Within PBE, NbC in F4̄3m, No. 216 (at 10 GPa) is found to have a lattice constant a of 4.759 Å, a density of 6.465 g/cm³, a mean distance to the nearest neighbour of 2.061 Å and a shortest distance from Nb to another atom of 2.061 Å. As measured, NbC (face-centred cubic, Fm-3m) at ambient pressure has a density of 7.85 g/cm³.
ordered MoS₁.₇₅Se₀.₂₅ in P3m1, No. 156 (at 2 GPa) was studied in PBE+D3(BJ), where its lattice constant a equals 3.145 Å, its lattice constant c equals 23.77 Å, its density equals 5.604 g/cm³, its mean distance to the nearest neighbour equals 2.403 Å, its shortest distance from Mo to its first shell of neighbours equals 2.386 Å and its longest distance from Mo to its first shell of neighbours equals 2.509 Å.
Within PBEsol, rhombohedral Sb in R3̄m, No. 166 is found to have a lattice constant a of 4.314 Å, a lattice constant c of 11.03 Å, a density of 6.827 g/cm³ and a mean distance to the nearest neighbour of 2.920 Å. Experiment gives Sb (R-3m) a = 4.307, c = 11.273 Å (trigonal) and a density of 6.697 g/cm³ (α (rhombohedral), 299 K).
Within rev-vdW-DF2, SnCdO₂ in P4/nmm, No. 129 is found to have a lattice constant a of 4.053 Å, a lattice constant c of 8.006 Å, a density of 6.644 g/cm³ and a mean distance to the nearest neighbour of 2.241 Å.
Within PBE, Fe₄ZrBaP₄ in C2/m, No. 12 is found to have a lattice constant a of 10.66 Å, a lattice constant b of 3.847 Å, a lattice constant c of 7.785 Å, a density of 6.411 g/cm³, a mean distance to the nearest neighbour of 2.348 Å and a β of the conventional cell of 110.9 °.
Within PBE, ordered Ba₀.₅Sr₀.₅TiO₃ in P4/mmm, No. 123 (at 3 GPa) is found to have a lattice constant a of 3.960 Å, a lattice constant c of 7.916 Å, a density of 5.572 g/cm³ and a mean distance to the nearest neighbour of 2.131 Å.
Within PBE+U, Tl2NiSi2O6 in Fdd2 is found to have a lattice constant a of 7.853 Å, a lattice constant b of 23.91 Å and a lattice constant c of 7.532 Å.
Within PBE, ordered Hf₀.₅Zr₀.₅O₂ in P4̄m2, No. 115 (biaxially strained by -1% in the (001) plane) is found to have a lattice constant a of 3.569 Å, a lattice constant c of 5.278 Å, a density of 8.240 g/cm³, a mean distance to the nearest neighbour of 2.062 Å, a shortest distance from O to its first shell of neighbours of 2.056 Å and a longest distance from O to its first shell of neighbours of 2.067 Å.
Eu3Tl4Si6 in P-3m1 was studied in PBE+U, where its lattice constant a equals 4.456 Å and its lattice constant c equals 19.66 Å.
ReMoSe₄ in P6̄m2, No. 187 was studied in PBE+D3(BJ), where its lattice constant a equals 3.256 Å, its lattice constant c equals 12.64 Å, its density equals 8.559 g/cm³ and its mean distance to the nearest neighbour equals 2.525 Å.
Within r2SCAN, Bi2SbTe3 in P-3m1 is found to have a lattice constant a of 4.755 Å, a lattice constant c of 9.965 Å, a density of 7.850 g/cm³, a mean distance to the nearest neighbour of 3.199 Å, a shortest distance from Sb to its first shell of neighbours of 3.178 Å and a longest distance from Sb to its first shell of neighbours of 3.178 Å.
Within PBE+D3(BJ), ordered GaTe₀.₂₅Se₀.₇₅ in P3m1, No. 156 (ε_[11̄00] = +1.5%, uniaxial) is found to have a lattice constant a of 3.900 Å, a lattice constant c of 15.97 Å, a density of 5.124 g/cm³, a mean distance to the nearest neighbour of 2.494 Å, a shortest distance from Se to its first shell of neighbours of 2.507 Å and a longest distance from Se to its first shell of neighbours of 2.522 Å.